At the rev-vdW-DF2//r²SCAN+rVV10 level, the etch step (*O)2SiF2 + ClF3(g) → (*O)SiF3 + *OClF2 (ClF3 breaking the Si-O back bond) on amorphous SiO2 with 4.1 F per nm² (at the Si that starts bonded to F at 1.56, F at 1.58, O at 1.60 and O at 1.61 Å, whose 1.61 Å bond breaks, 1.45 nm² cell) (remark: r2SCAN+rVV10 missed its lab check on barriers; a lower path may exist; one patch of a glass that a learned potential made; one site of one small amorphous model; the surface is metastable, as it has a lower form) shows an activation barrier relative to the adsorbed reactants of 0.80 eV, a transition-state energy minus the sum of the isolated reactant energies of 0.37 eV, a reverse activation energy of 0.55 eV and an effective barrier (largest energy rise from an earlier to a later state along the pathway) of 0.80 eV.